compound & space group & functional & remark & strongest IR-active phonon frequency from the HSE06 hybrid functional [cm-1] \\
\hline
ZnMnGeO4 & Pnma & HSE & with a line 88% as strong at 430 cm⁻¹ & 331 \\